{"compound": "Al8N4P2SbAs", "space_group": "Pm, #6", "method": "DFT (PBEsol)", "remark": "doubtful: the cell and its end members may not have kept one structure", "E_mix (ref. Al4N2PAs and Al4N2PSb, both R3m) [meV atom⁻¹]": 47.20}